We ran r²SCAN+rVV10 on the 3-cation-layer α-Al2O3(11-20) slab (corundum, R-3c) in vacuum (indexed on a 4.8 × 4.8 × 13.0 Å cell, bare) (remark: not checked against measurements; it may have no barrier to the lower form; only metastable) and found that its ⟨d_bond⟩ in cation layer 1 from the surface (both faces averaged) is 1.851 Å and its ⟨d_bond⟩ in cation layer 2 from the surface (both faces averaged) is 1.897 Å.

We ran r²SCAN+rVV10 on a substrate-free ZrO2 film with a thickness of 6 cation layers, cut parallel to the (101) plane of the polar Pca21 crystal (polar axis c, with 1 × (F⁻ added on the positive face and O replaced by F on the negative face) per 37 Å² cell) (remark: not checked against measurements) and found that its mean cation–anion bond length in cation layer 1 (numbered from the positively polarized face) is 2.075 Å, its mean cation–anion bond length in cation layer 2 (numbered from the positively polarized face) is 2.166 Å, its mean cation–anion bond length in cation layer 3 (numbered from the positively polarized face) is 2.158 Å, its mean cation–anion bond length in cation layer 4 (numbered from the positively polarized face) is 2.149 Å, its mean cation–anion bond length in cation layer 5 (numbered from the positively polarized face) is 2.145 Å and its mean cation–anion bond length in cation layer 6 (numbered from the positively polarized face) is 2.058 Å.

When a freestanding (011)-oriented nonpolar Pbcn Hf0.5Zr0.5O2 thin film with a thickness of 5 cation layers (indexed on a 4.9 × 5.7 × 5.2 Å cell, Hf and Zr in alternate planes, bare) is calculated with r²SCAN+rVV10 (remark: not checked against measurements; it may have no barrier to the lower form; only metastable), the average bond length in cation layer 1 from the surface with the higher vacuum level is 2.001 Å, the average bond length in cation layer 2 from the surface with the higher vacuum level is 2.075 Å, the average bond length in cation layer 3 from the surface with the higher vacuum level is 2.084 Å, the average bond length in cation layer 4 from the surface with the higher vacuum level is 2.076 Å and the average bond length in cation layer 5 from the surface with the higher vacuum level is 2.004 Å.

We ran r²SCAN+rVV10 on a free-standing (101) film of 5 cation layers cut from tetragonal (P42/nmc) HfO2 (indexed on a 3.6 × 3.6 × 5.2 Å cell, at -1.5% biaxial strain, bare) (remark: not checked against measurements) and found that its ⟨d_bond⟩ in cation layer 1 from the surface (both faces averaged) is 2.158 Å, its ⟨d_bond⟩ in cation layer 2 from the surface (both faces averaged) is 2.150 Å and its ⟨d_bond⟩ in cation layer 3 from the surface (both faces averaged) is 2.149 Å.

We ran r²SCAN+rVV10 on a free-standing (11-20) film of 4 cation layers cut from hexagonal (P-3m1) La2O3 (indexed on a 3.9 × 3.9 × 6.1 Å cell, bare) (remark: not checked against measurements) and found that its ⟨d_bond⟩ in cation layer 1 from the surface (both faces averaged) is 2.322 Å and its ⟨d_bond⟩ in cation layer 2 from the surface (both faces averaged) is 2.465 Å.

When a free-standing (010) film of 10 cation layers cut from β (C2/m) Ga2O3 (indexed on a 12.2 × 3.0 × 5.8 Å cell, with 10 H2O taken up on each face per 69 Å² cell) is calculated with r²SCAN+rVV10 (remark: not checked against measurements), the ⟨d_bond⟩ in cation layer 1 from the surface (both faces averaged) is 1.920 Å, the ⟨d_bond⟩ in cation layer 2 from the surface (both faces averaged) is 1.927 Å, the ⟨d_bond⟩ in cation layer 3 from the surface (both faces averaged) is 1.930 Å, the ⟨d_bond⟩ in cation layer 4 from the surface (both faces averaged) is 1.930 Å and the ⟨d_bond⟩ in cation layer 5 from the surface (both faces averaged) is 1.930 Å.

When a free-standing (10-10) film of 6 cation layers cut from wurtzite (P63mc) AlN (2×1 cell, with 3 H2O taken up on each face per 31 Å² cell) is calculated with r²SCAN+rVV10 (remark: not checked against measurements), the ⟨d_bond⟩ in cation layer 1 from the surface (both faces averaged) is 1.841 Å, the ⟨d_bond⟩ in cation layer 2 from the surface (both faces averaged) is 1.890 Å and the ⟨d_bond⟩ in cation layer 3 from the surface (both faces averaged) is 1.888 Å.

We ran r²SCAN+rVV10 on a free-standing brookite TiO2(100) slab with 6 cation layers (indexed on a 9.2 × 5.4 × 5.1 Å cell, with 1 × (3 O replaced by 2 N) on each face per 28 Å² cell) (remark: not checked against measurements) and found that its ⟨d_bond⟩ in cation layer 1 from the surface (both faces averaged) is 1.905 Å, its ⟨d_bond⟩ in cation layer 2 from the surface (both faces averaged) is 2.000 Å and its ⟨d_bond⟩ in cation layer 3 from the surface (both faces averaged) is 1.942 Å.